Calculated properties

At the SCAN+rVV10 level, a P atom occupying a Se lattice site (next to 4 Cd) in Hg$_{3}$Cd$_{3}$S$_{4}$Se$_{2}$ [P3m1, no. 156] (1 in every 6 substituted) (remark: doubtful) shows a net magnetic moment of the simulation cell (spin only) of 0.458 Bohr magnetons and a largest on-site spin moment of 0.062 Bohr magnetons.